Simulation summary

Calculations on SnCuPt₆ (Fm3̄m, cubic) with r²SCAN yield a mean atomic volume of 15.4 Å³/atom.
With r²SCAN, we obtain for Sn₂Th (Cmcm, orthorhombic) a formation energy of -0.58 eV per atom.